Computed values

## amorphous InGaZnO4, O atom (bonded to 1 In and 3 Zn; 3.22 Å from the defect) at an O vacancy holding one H (charge -1; as H on metal; the missing O was bonded to 2 In, 1 Ga and 1 Zn; nearest metals Zn at 1.6 Å, Ga at 2.2 Å, In at 2.4 Å, Ga at 3.1 Å and In at 3.3 Å)
r²SCAN results
remark: not checked against measurements; a learned potential made the glass; metals trap two of the electrons, and in HSE06 such forms are almost never as stable as charge +1; without the cell's charged background, about 0.2 eV higher per unit of positive charge; with the core hole its sign may differ
O 1s BE shift (initial state only) vs. mean O BE of the defect-free film: 0.20 eV
defect-induced initial-state shift in the O 1s binding energy of the same atom: 0.10 eV